| Compound | Space group | Case | Method | Remark | Formation energy [eV] |
|---|---|---|---|---|---|
| tetragonal CaNi2In2 | I4/mmm, No. 139 | neutral Ca-on-Ni antisite (Ca_Ni), 25-atom cell, from the pure elements | WC | doubtful: it includes the strain energy of another functional's geometry | 0.64 |
| trigonal Al5BN3As3 | P3m1, No. 156 | neutral Al vacancy (V_Al) (site 5 of 5), 48-atom cell, from the pure elements | AM05 | doubtful: it includes the strain energy of another functional's geometry | -0.37 |
| tetragonal disodium chromate (Na2CrO4) | I-42m, No. 121 | neutral Cr vacancy (V_Cr), 28-atom cell, from the pure elements | TPSS | doubtful: it includes the strain energy of another functional's geometry | 13.36 |
| tetragonal MoNi14Ga | P4/mmm, No. 123 | neutral H interstitial (H_i), 32-atom cell, from the pure elements | PET-OMat-S (machine-learned potential) | - | -0.08 |
| monoclinic Ga7P4AsSb2 | Cm, No. 8 | neutral As-on-Sb antisite (As_Sb) (site 2 of 2), 28-atom cell, from the pure elements | MS0 | doubtful: it includes the strain energy of another functional's geometry | -0.63 |
| Ti8C3N2 | C2/m | neutral C-on-N antisite, 26-atom cell, from the pure elements | r²SCAN+rVV10 | - | 2.07 |
| Hf6InN | R-3 | neutral N vacancy, 32-atom cell, from the pure elements | OFR2 | doubtful: it includes the strain energy of another functional's geometry | 4.17 |
| tetragonal MgCdZn2O4 | P-42m, No. 111 | neutral Cd-on-Zn antisite (Cd_Zn), 32-atom cell, from the pure elements | DFT (r2SCAN) | - | 0.97 |
| monoclinic ordered BaSn0.5Ge0.5 | P21/m, No. 11 | neutral Ge vacancy (V_Ge), 32-atom cell, from the pure elements | DFT (PBEsol) | - | 1.68 |
| MoSTe | P3m1 | neutral Mo-on-Te antisite (site 1 of 3), 36-atom cell, from the pure elements | rVV10 | doubtful | 3.51 |
| tetragonal Nb4Pt5Sn5 | I-4, No. 82 | neutral Nb-on-Sn antisite (Nb_Sn) (4-fold site), 28-atom cell, from the pure elements | DFT (PBEsol) | - | 3.16 |
| rhombohedral Ba4PtO6 | R-3c, No. 167 | neutral O vacancy (V_O), 44-atom cell, from the pure elements | DFT (r2SCAN) | - | 2.97 |